Calculated properties

According to PBEsol, chalcopyrite silver gallium telluride (remark: doubtful) has a mean distance between the silver site and the 4 closest atoms of 2.736 angstrom.